Calculated properties

| Crystal | Symmetry | Functional | Computed smallest direct band-gap energy Eg,dir [eV] |
|---|---|---|---|
| fresnoite-type V3Rb2O8 | - | r²SCAN+U | 1.73 |
| TaGaO4 | I41md, No. 109 | HSE | 4.05 |